Simulation summary

compound & space group & theory & result \\
\hline
La3ZnSn2 & Pnma & r²SCAN & net magnetic moment μ 0.17 μB per atom \\
La3IrPt2Ga3 & P-62m & r²SCAN & theoretical SOC-corrected band gap 0.00 eV \\